Simulation summary

strontium titanium oxide (SrTi₃O₄) (Ccc2) by r2SCAN+U => magnetic moment per atom 0.00 μB per atom
gold uranium telluride (Au₂UTe₆) (C2/m) by r2SCAN+rVV10 (remark: the magnetic order is undecided) => magnetic moment per atom 0.00 μB per atom